Computed values

We ran r2SCAN+rVV10 on the reaction SiMe3(OMe) → C4H11OSi* + H* (by C-H scission, with the H going to the surface's N; SiMe3(OMe) = methoxytrimethylsilane) on bare TiN(100) slab (1.16 nm² supercell) and found that its newly formed H-N bond length in the product is 1.03 Å.